Simulation summary

harmonic transition-state theory on rev-vdW-DF2 run on reaction MoCp(CO)2* → MoCp(CO)* + CO* on Mo(110) (remark: this method missed its lab check on barriers) finished: log10 of the forward rate constant in s⁻¹ (200 °C) = 3.3, log10 of the forward rate constant in s⁻¹ (300 °C) = 5.1, log10 of the forward rate constant in s⁻¹ (400 °C) = 6.3
PBE0-D3(BJ)//ωB97X-D3(BJ) run on gas-phase ion-pair formation e⁻ + EtCOMe → CH3CHC(O)CH3⁺ (rearranged) + H⁻ + e⁻, parent molecule: 2-butanone (remark: not checked against measurements) finished: thermochemical threshold energy at 0 K = 10.08 eV
r2SCAN run on non-crystalline InGaZnO4, Zn atom (bonded to 4 O; 3.76 Å from the defect) at an O vacancy holding two H (charge 0; as two H on metals; the missing O was bonded to 1 In, 1 Ga and 1 Zn; nearest metals Ga at 1.8 Å, Zn at 2.2 Å, In at 2.3 Å, Zn at 2.8 Å and Ga at 3.6 Å) (remark: such values missed their lab check; a learned potential made the glass; includes a lasting rearrangement of the glass) finished: quadrupole coupling C_Q of ⁶⁷Zn = -15.4 MHz, field-gradient asymmetry η = 0.35
transition-state theory on HSE06-D3(BJ)//r2SCAN+rVV10 run on β-phase Si3N4(0001) covered by 6.0 OH and 6.0 NH per nm², tricarbonyl(trimethylenemethane)ruthenium adsorbed on a full inhibitor layer of (dimethylamino)trimethylsilane (bound by SiMe3(NMe2) + H* → SiC3H9* + C2H7N; 2.0 per nm²), 1.50 nm² cell, gas at 10 Pa (remark: not checked against measurements; the slab has a lower form; with estimated vibrations) finished: log10 of the equilibrium fractional coverage by the intact molecule, ignoring reactions (250 °C) = -10.0
r2SCAN+rVV10 run on amorphous SiO2 network averaging 1/6 OH group per Si atom (model stoichiometry Si36O75H6), reaction Si-O + H2O → Si-OH + H-O of one molecule with one Si-O bond, at one 1.61 Å bond picked as typical, with the attacked Si bonded to 4 O, and the leaving O to 2 Si at an angle of 171° to the bond, with the molecule beside it, before it reacts (remark: the glass is a bond-switching model) finished: distance from the attacked Si to the leaving O = 1.62 Å, distance from the attacked Si to the molecule's O = 3.02 Å, distance from the molecule's O to the transferred H = 0.97 Å, distance from the leaving O to the transferred H = 2.19 Å
rev-vdW-DF2 run on splitting of cyclo[CH2CH2CH2CH2CH2] into cyclo[CH2CH2CH2CH2CH] and atomic hydrogen on silicon-terminated MnP-type RhSi(011) (all species adsorbed, axes b < a < c) (remark: not checked against measurements) finished: reaction energy (each species adsorbed separately) = -0.32 eV
r2SCAN run on cubic AlAs [#216], (111) intrinsic stacking fault, under 2% tensile biaxial strain in the plane, repeated every 46 Å (remark: not checked against measurements; a shift away from the gap comes only from the repetition) finished: calculated band gap narrowing = -0.028 eV, valence band edge relative to the perfect crystal's = -0.002 eV, conduction band edge relative to the perfect crystal's = 0.026 eV
HSE06 + transition-state theory with r2SCAN prefactors run on two H at a single O vacancy site in amorphous In Ga Zn oxide with In, Ga and Zn in the atomic ratio 2:3:1, mean over sites (remark: a learned potential made the glass; not checked against measurements) finished: log10 of the lowest-barrier hop's rate per second (charge 0, from two H on metals to one H on metal and a hydroxyl, at 100 °C) = -4.8, log10 of the lowest-barrier hop's rate per second (charge 0, from two H on metals to one H on metal and a hydroxyl, at 250 °C) = 0.3, log10 of the lowest-barrier hop's rate per second (charge 0, from two H on metals to one H on metal and a hydroxyl, at 400 °C) = 3.2
PBE0-D3(BJ)//ωB97X-D3(BJ) run on gas-phase dissociative electron attachment e⁻ + Al(hfac) → Al + hfac⁻, hfac: hexafluoroacetylacetonato (remark: not checked against measurements) finished: thermochemical threshold energy at 0 K = 1.19 eV
r2SCAN+rVV10//rev-vdW-DF2 run on vaporization of solid Ta2Cl10 to Ta2Cl10(g), molecular crystal, space group C2/m, 3 formula units per primitive cell (remark: the same calculation in rev-vdW-DF2 missed its lab check on differences between like compounds) finished: static sublimation energy (no vibrations) = 120.0 kJ/mol, sublimation enthalpy at 298 K = 114.8 kJ/mol
RPBE ΔSCF on r2SCAN+rVV10 geometries run on bare Rh(111), O atom (in C2CoNO3; bonded to C; one of 2 alike) of reacted Co(CO)3(NO) (split into C2CoNO3 (on Rh) and CO (on Rh)), coverage 1.01 per nm² (remark: not checked against measurements; other products may be lower) finished: core-level O 1s binding-energy shift (relative to O bonded to C in gaseous Co(CO)3(NO), after adding the adsorbate-free surface's work function) = -3.78 eV
HSE06 run on wurtzite ZnO [#186], Ru-for-Zn substitution, in its lowest form at each charge (remark: not checked against measurements) finished: relaxation volume (charge +1, Fermi level at the valence band top) = 8.0 Å³, relaxation volume (charge +1, Fermi level at the conduction band bottom) = 10.5 Å³, slope of the formation energy with tensile biaxial strain in the (001) plane (charge +1, Fermi level at the valence band top) = -92 meV/%, slope of the formation energy with tensile strain under uniaxial stress along [100] (charge +1, Fermi level at the valence band top) = -26 meV/%